Calculated properties

r2SCAN run on SrZnGa2 [Cmcm], (010) surface, 10.6 Å film finished: work function = 2.6 eV
r2SCAN run on V₄AlC₂P [No. 187], (112̄0) facet, 5.9 Å thick finished: work function = 4.2 eV
PBEsol run on U2Co3Si [P63/mmc], (10-10) surface, 13.1 Å film finished: work function = 3.5 eV
HSEsol+SOC run on HfZrMoZn [No. 216], (110) facet, 7.0 Å thick finished: work function = 4.4 eV
HSE06 run on PdNi₄ [No. 139], (101) facet, 10.1 Å thick (remark: doubtful) finished: work function = 4.1 eV
HSE06 run on Hf₅C₄N [No. 12], (100) facet, 18.7 Å thick finished: work function = 4.1 eV
HSE06 run on MgSc₃Ir₂ [No. 123], (110) facet, 6.6 Å thick finished: work function = 3.7 eV
PBEsol run on V4WRu [Cmmm], (100) surface, 8.4 Å film finished: work function = 4.8 eV
HSE12 run on RhPd₄Ni₄ [No. 139], (100) facet, 7.9 Å thick (remark: doubtful: the cells may be in different spin or electronic states, so their differences needn't come from the stated change) finished: work function = 4.4 eV
r2SCAN run on Ba₃MnSb₂O₆ [No. 164], (101̄0) facet, 15.0 Å thick finished: work function = 3.2 eV
PBEsol+SOC run on CrFeSb4 [P2/m], (110) surface, 5.5 Å film finished: work function = 4.2 eV
PBEsol run on Sc₃Pd₂ [No. 127], (100) facet, 7.3 Å thick finished: work function = 3.7 eV
HSE06 run on hcp Sn, (112̄0) facet, 11.8 Å thick finished: work function = 4.1 eV [lab value: Sn (I41/amd): work function = 4.39 eV (approximate, photoelectric threshold)]
r2SCAN run on Zr₂Ni₃CuGa₂ [No. 156], (112̄0) facet, 6.1 Å thick finished: work function = 4.5 eV
HSE12 run on Pd₃In [No. 194], (0001) facet, 9.1 Å thick finished: work function = 4.7 eV
vdW-DF3-opt1 run on Hf2ZrRhAu2Al3 [Amm2], (010) surface, 17.4 Å film finished: work function = 3.9 eV